Task: estimate the DFT-r2SCAN result for stannite Cu$_2$HgSnSe$_4$ (ε$_{biax}$ = -1% in the (001) plane).
Answer: 589 nm reflectivity 28.97 %, index of refraction n for 589 nm light 2.844, optical extinction coefficient at a wavelength of 589 nm 1.113, index of refraction n for 193 nm light 2.008 and optical extinction coefficient at a wavelength of 193 nm 1.725

Q: What does DFT-r2SCAN give for Os4FeGa5 [P4/mmm]?
A: The net magnetic moment μ is 0.24 μ_B/atom.

Task: estimate the DFT-PBEsol result for ordered MgS$_{0.25}$Se$_{0.5}$Te$_{0.25}$ [C222] (ordered variant in P$\bar{4}$m2).
Answer: volume per atom 26.8 A^3/atom

Task: estimate the DFT-r2SCAN result for K2AgCl [Cmcm].
Answer: lowest optical-branch frequency at the BZ center (negative for an imaginary mode) 30.88 cm^-1